| Crystal | Space group | System | Functional | Result |
|---|---|---|---|---|
| 2H-AgGaO2 | P63/mmc | - | DFT-PBE | lattice parameter along the a axis 3.039 angstrom; c lattice constant 12.52 angstrom |
| β-GaHO$_2$ | - | germanium replacing gallium (GeGa), 1-in-8 replacement | DFT-r2SCAN | lattice parameter along the a axis 2.992 angstrom; unit-cell edge length b 4.384 angstrom; c lattice constant 4.938 angstrom; mean dopant-site bond length (CN = 6) 2.081 angstrom; relative change in volume per atom 2.575 % |